* third transition state in the aqueous cleavage of the Si-O bond of Si(OH)F2-OSi(OH)3 (a cluster model of SiO2) by water, 3 further explicit waters, in pure water, associative path; at this point: H transfer: B3LYP-D4/C-PCM Si-O distance (bond to the leaving group) 1.821 Å, magnitude of the imaginary frequency 526 cm-1
* a-HfO2 with a surface OH coverage of 6.7 per nm², reaction [C6H6N]* + HfCp2Cl2 → Cl* + [C6H6N]Hf(C5H5)2Cl (HfCp2Cl2 = dichlorobis(cyclopentadienyl)hafnium) at a full inhibitor layer of aniline (bound by aniline + OH* → C6H6N* + H2O; 4.2 per nm²), 1.19 nm² of surface per supercell: ωB97M-V//r2SCAN+rVV10 (remark: not checked against measurements; one patch of a glass that a learned potential made) transition-state energy (relative to the separated reactants) 0.98 eV, activation barrier (from the adsorbed state) 1.85 eV, reaction energy (from the separated reactants to the adsorbed products) -0.67 eV, reaction energy (from the separated reactants to the separated products) 0.60 eV
* surface obtained by adding 6.8 HCl units per nm² to clean Si(100) with p(2×2) dimer buckling, recoil ejection of SiCl3 from the surface, surface-normal impulse toward the vacuum on all of SiCl3, linked to the slab by 1 Si–Si bond, its Si located 1.03 Å below the uppermost atom, 1.18 nm² cell at 0 K: RPBE on r2SCAN geometries (remark: the same calculation in r2SCAN missed its lab check on differences between elements' cohesive energies) frozen-atom removal energy (to take neutral SiCl3 far away with every atom frozen) 2.37 eV
* amorphous SiO2 network averaging 1/6 OH group per Si atom (model stoichiometry Si36O75H6), reaction Si-OH + HCl → Si-Cl + H2O of one molecule with one Si-OH bond, for a single site chosen for its low-energy transition state, bond length 1.61 Å, the Si under attack bound to 4 O and the departing O to 1 H and 1 Si at 125° to that bond: r2SCAN+rVV10 (remark: not checked against measurements; the glass is a bond-switching model) energy of the molecule beside the bond before it reacts (relative to the free gas and the empty glass) -0.32 eV
* a-InGaZnO4 cooled at a rate of 270 × 10¹² K/s, O atom (bonded to 1 In, 2 Ga and 1 Zn; 3.44 Å from the defect) at interstitial H (charge +1; as a hydroxyl; nearest metals Ga at 2.4 Å, Ga at 2.6 Å, In at 2.7 Å, In at 2.8 Å and Ga at 2.9 Å): DFT-r2SCAN (remark: not checked against measurements; a learned potential made the glass; without the cell's charged background, about 0.2 eV higher per unit of positive charge; with the core hole its sign may differ) initial-state O 1s binding-energy shift (relative to its element's mean in the defect-free film) 0.69 eV, initial-state O 1s binding-energy shift (relative to the same atom without the defect) 0.12 eV
* cyclo[CCHCHCHCH]* → cyclo[CCCHCHCH]* + H* on Ru(10-11): r2SCAN+rVV10//rev-vdW-DF2 (remark: the same calculation in rev-vdW-DF2 missed its lab check) activation barrier from the adsorbed reactant 0.61 eV
* the gas-phase reaction Zr(OtBu)4 + H2O → Zr(OH)(OtBu)3 + tBuOH: ωB97M-V//PBE0-D3(BJ) (remark: not checked against measurements) reaction enthalpy at 298 K 14.8 kJ/mol, Gibbs energy of reaction at 298 K and 1 bar 7 kJ/mol, Gibbs energy of reaction at 500 K and 1 bar -1 kJ/mol, Gibbs energy of reaction at 700 K and 1 bar -9 kJ/mol
* NbPt3 (Pmmn), r2SCAN structure, axes a < c < b: HSE06 + Boltzmann transport with a constant mean free path (remark: the same calculation in r2SCAN missed its lab check; so anisotropic that a polycrystal's value can lie far from the mean) ordinary weak-field Hall coefficient at 295 K (negative if electron-like) (field along a) 3.37 ×10⁻¹⁰ m³/C, ordinary weak-field Hall coefficient at 295 K (negative if electron-like) (field along b) 5.74 ×10⁻¹⁰ m³/C, ordinary weak-field Hall coefficient at 295 K (negative if electron-like) (field along c) 2.04 ×10⁻¹⁰ m³/C, ordinary weak-field Hall coefficient at 295 K (negative if electron-like) (averaged over directions) 3.72 ×10⁻¹⁰ m³/C